First-principles data

crystal  space group  system  theory  remark  E_f [eV]
sodium platinum carbide (Na2PtC2)  P-3m1  neutral Na vacancy, 30-atom supercell, referenced to the pure elements  MACE-MPA-0 (machine-learned potential)  -  1.49
Ge4SSe2Te  R3m  neutral Ge vacancy (site 4 of 4), 32-atom supercell, referenced to the pure elements  PBE  -  0.56
hexagonal close-packed Ag  -  neutral interstitial Ag, 36-atom supercell, referenced to the pure elements  MACE-MPA-0 (machine-learned potential)  -  3.17
Si4Ge3C  P-42m  neutral Ge-on-Si antisite, in-plane strain: -3% biaxial, plane: (001), cell size: 32 atoms, μi = μi(pure element)  PBE  doubtful: it includes the strain energy of another functional's geometry  0.32
SiC3  R3m  neutral C vacancy (next to 4 C), under -0.75% of biaxial strain in the (0001) plane ({111} on the underlying cubic axes), 28-atom cell, Si-rich  TPSS  doubtful: it includes the strain energy of another functional's geometry  4.26
InTe  P-6m2  neutral Cu interstitial, 32-atom cell, Te-rich  PBE+D3(BJ)  doubtful  1.31
ferroelectric NaNO2  -  neutral N vacancy, 32-atom supercell, referenced to the pure elements  SevenNet-l3i5+D3(BJ) (machine-learned potential)  -  1.77
NbC  F-43m  neutral C interstitial, 32-atom cell, Nb-rich  SevenNet-0 (machine-learned potential)  -  0.96
intermetallic IrCuAl4  I422  neutral Ir vacancy, 24-atom supercell, referenced to the pure elements  PET-OMat-S (machine-learned potential)  -  2.63
magnesium zinc oxide (MgZn3O4)  P3m1  neutral interstitial O, 32-atom supercell, referenced to the pure elements  r²SCAN  doubtful: it includes the strain energy of another functional's geometry  2.11
intermetallic WAl5  P6_322  neutral Al vacancy (site 1 of 3), 36-atom cell, Al-rich growth conditions  PET-MAD-S 1.6 (machine-learned potential)  -  1.47
hafnium zirconium titanium nitride (HfZrTiN3)  Imm2  neutral Ti-on-Hf antisite, 30-atom supercell, referenced to the pure elements  r²SCAN+SOC  doubtful: it includes the strain energy of another functional's geometry  0.03
spinel CdIn2O4  -  neutral H in an interstitial position, 28-atom supercell, referenced to the pure elements  LAK  doubtful: it includes the strain energy of another functional's geometry  1.21
molybdenum iron cobalt phosphide (MoFeCo2P2)  P-62m  neutral N in an interstitial position, 36-atom supercell, referenced to the pure elements  PBE  -  2.47
scandium copper silicide (ScCuSi)  P31m  neutral Cu-on-Si antisite (next to 3 Cu and 6 Sc), 27-atom supercell, referenced to the pure elements  LDA  doubtful: it includes the strain energy of another functional's geometry  2.04
hexagonal GeSb4Te7  -  neutral Ge-on-Sb antisite (site 1 of 2), 36-atom supercell, referenced to the pure elements  rVV10  -  0.31
Hf2CSn MAX phase  -  neutral Hf vacancy, 32-atom supercell, referenced to the pure elements  PBEsol  -  4.21
titanium vanadium ruthenium carbide (TiVRuC)  P-3m1  neutral C vacancy (next to 6 V), 32-atom supercell, referenced to the pure elements  r²SCAN  -  2.12
AlBNP  R3m  neutral interstitial P, 28-atom supercell, referenced to the pure elements  optB88-vdW  doubtful: it includes the strain energy of another functional's geometry  6.63
titanium tin nitride (Ti5SnN6)  C2/m  neutral Sn-on-Ti antisite (site 2 of 3), 24-atom supercell, referenced to the pure elements  r²SCAN  -  6.94
intermetallic RuNiAl3  I4mm  neutral Al vacancy (next to 2 Al, 4 Ni and 4 Ru), 25-atom supercell, referenced to the pure elements  PBE  -  2.99
Ga5P3As2  Cm  neutral As vacancy (site 2 of 2), 30-atom supercell, referenced to the pure elements  PBEsol+D3(BJ)  doubtful: it includes the strain energy of another functional's geometry  2.87
GeSi9  R3m  neutral Si vacancy (site 6 of 9), 40-atom cell, Ge-rich growth conditions  PBEsol  doubtful  3.11
Heusler LiAg2Sn  -  neutral Sn-on-Ag antisite, 32-atom supercell, referenced to the pure elements  PBEsol  doubtful  0.86